- gas-phase protolysis Ir(CH2CHCHCH2)Cp + HCl → Ir(CH2CHCHCH2)Cl + CpH: ωB97X-D3(BJ) R_Ir–C (reacting bond in reactant 1) 2.19 angstrom, MBO of the reacting Ir–C bond in reactant 1 2.16, Hirshfeld atomic charge on iridium in reactant 1 0.15 e, r(H-Cl) for the reacting bond of reactant 2 1.28 angstrom, Mayer bond order (MBO) of the reactive H–Cl bond in the second reactant 0.99
- gas-phase protolysis Ir(CH2CHCHCH2)Cp + CH3OH → Ir(CH2CHCHCH2)(CH3O) + CpH: ωB97X-D3(BJ) R_Ir–C (reacting bond in reactant 1) 2.19 angstrom, MBO of the reacting Ir–C bond in reactant 1 2.16, Hirshfeld atomic charge on iridium in reactant 1 0.15 e, r(H-O) for the reacting bond of reactant 2 0.96 angstrom, Mayer bond order (MBO) of the reactive H–O bond in the second reactant 0.98
- gas-phase protolysis Ir(cod)Cp + HI → Ir(cod)I + CpH, cod: 1,5-cyclooctadiene: ωB97X-D3(BJ) R_Ir–C (reacting bond in reactant 1) 2.19 angstrom, MBO of the reacting Ir–C bond in reactant 1 1.99, Hirshfeld atomic charge on iridium in reactant 1 0.19 e, r(H-I) for the reacting bond of reactant 2 1.61 angstrom, Mayer bond order (MBO) of the reactive H–I bond in the second reactant 0.99